Al5PSbAs3 (Cm) by SCAN (remark: doubtful: it includes the strain energy of another functional's geometry) => E_mix (ref. Al5PAs4 and Al5PSb4, both Imm2) 15.54 meV per atom